DFT results

compound & case & method & remark & E$_{bind}$ (>0 if bound) with respect to 2 separate F_i at 6.3 Å inside a-InGaZnO$_{4}$, E$_{F}$ at the a-InGaZnO$_{4}$ valence-band maximum [eV] & dissociation energy into 2 separate interstitial F atoms 6.3 Å into amorphous InGaZnO$_{4}$ (positive if bound), Fermi level at midgap in amorphous InGaZnO$_{4}$ [eV] \\
\hline
O vacancy with 2 added F atoms near the amorphous Al$_{2}$O$_{3}$/amorphous InGaZnO$_{4}$ interface & 0.2 Å into the a-InGaZnO$_{4}$ from interface 1 & HSE06 & one site in one model; a lower structure may be missing; not checked against measurements & -1.21 & 1.42 \\